DFT results

We ran r2SCAN on Ba2IrO4 (space group No. 139) (-1% uniaxial strain along [110]) and found that its volume per atom is 15.3 Å³/atom. When Y3Ru2Au (space group No. 123) (+3% uniaxial strain along [100], other dimensions held) is calculated with HSE06, the lowest q = 0 optical phonon frequency ν_opt (minus sign if imaginary) is 61.42 cm⁻¹. When Pt2Ni4AlGe5 (space group No. 139) is calculated with PBEsol, the volume per atom is 13.4 Å³/atom. When Cd2Mg2S3Se (space group No. 25) (at 1 GPa) is calculated with CHGNet 0.3.0+D3(BJ) (machine-learned potential), the volume per atom is 24.0 Å³/atom. We ran r2SCAN on ordered GaP0.75As0.25 (space group No. 160) and found that its cell length a is 3.892 Å, its lattice constant c is 38.14 Å, its mass density is 4.447 g/cc and its mean nearest-neighbour (NN) spacing is 2.369 Å. We ran PBEsol on ZrZn2Ge (space group No. 123) and found that its bulk modulus B is 114 GPa. We ran HSE06 on AcZn2VN4 (space group No. 121) (+1% uniaxial strain along [001]) and found that its theoretical band gap is 2.36 eV. We ran optB88-vdW on Sr2Si3Al5 (space group P-4m2) (remark: doubtful) and found that its mean density of states in a window of roughly ±0.2 eV centred on E_F is 0.368 states/eV per atom. When Li2MgZnN2 (space group R3m) (+1.5% shear strain between [11-20] and [1-100]) is calculated with PET-MAD-S 1.6+D3(BJ) (machine-learned potential), the E(ε) − E(0) is 0.724 meV atom⁻¹ and the shearing stress is 1.580 GPa. We ran PBEsol on LiTaOsGe (space group No. 216) (remark: without LO-TO splitting) and found that its ω_max(Γ) is 431 cm⁻¹. We ran r2SCAN on LuGa2Ge2 (space group No. 139) and found that its ρ_0λ along c is 30.95 10⁻¹⁶ Ω m². When Ga5N4Sb (space group No. 8) is calculated with vdW-DF2 (remark: doubtful: it includes the strain energy of another functional's geometry), the heat of formation is -0.04 eV per atom.